Simulation summary

When Na2ZnSiS2Se2 in Fmm2 is calculated with r²SCAN-L (remark: doubtful), the directionally averaged hole effective mass (harmonic mean) is 0.967 mₑ. We ran DD-r²SCANH+SOC on ordered In<sub>0.4</sub>Ga<sub>0.2</sub>Al<sub>0.4</sub>As in I-4m2 and found that its computed minimum direct energy gap is 1.335 eV. We ran DFT-r2SCAN on Cs<sub>3</sub>K<sub>3</sub>BrCl<sub>2</sub>I<sub>3</sub> in Cm and found that its electron effective mass is 0.39 mₑ. When 1T-MoTe2 in P-3m1 is calculated with r²SCAN+rVV10, the calculated density is 7.540 g cm⁻³, the average nearest-neighbor distance is 2.733 Å, the unit cell dimension a is 3.521 Å, the c is 7.204 Å and the shortest distance between molybdenum and a neighbouring atom is 2.733 Å. Measurements on MoTe2 (P63/mmc) find a density of 7.7 g/cm³.